Computed values

Compound	Symmetry	Case	Functional	Theoretical direct band gap [eV]
hexagonal WMoTe$_4$	P$\bar{6}$m2	+2.4% shear, axes [1$\bar{1}$00] and [0001]	rev-vdW-DF2	0.925